First-principles data

We ran GGA-PBEsol on a neutral gallium self-interstitial (Ga_i) in brownmillerite-type GaMnSr2O5 (36-atom cell) and found that its DOS near EF (about ±0.4 eV) is 0.085 states/eV per atom, its spin polarisation in the vicinity of the Fermi level is 14.67 %, its net spin magnetization integrated over the cell is 16.99 μ_B and its maximum local spin moment is 3.472 μ_B.
We ran mBEEF on Cu3Au-type Ir3Ti and found that its DOS near EF (about ±0.4 eV) is 0.675 states/eV per atom.
When HgCdAs4 (F222, No. 22) is calculated with vdW-DF3-opt2, the DOS near EF (about ±0.4 eV) is 0.142 states/eV per atom.
When La4SnPTe2 (P2/m) is calculated with HISS, the DOS near EF (about ±0.4 eV) is 0.275 states/eV per atom.